Calculated properties

Formula & Case & Theory & Remark & Initial-state oxygen 1s core-electron binding energy minus its mean value in the film without defects [eV] & Initial-state ΔBE(O 1s) vs. the same atom without the defect [eV] \\
\hline
low-density a-InGaZnO₄ (ρ = 4.75 g/cm³) & O atom (bonded to 3 In; 3.36 Å from the defect) at an O vacancy holding two H (charge +2; as one H on metal and a hydroxyl; the missing O was bonded to 1 In and 3 Zn; nearest metals Zn at 1.9 Å, In at 1.9 Å, Zn at 2.0 Å, Zn at 3.1 Å and Zn at 3.2 Å) & DFT-r2SCAN & not checked against measurements; a learned potential made the glass; without the cell's charged background, about 0.2 eV higher per unit of positive charge; with the core hole its sign may differ & 0.02 & 0.19 \\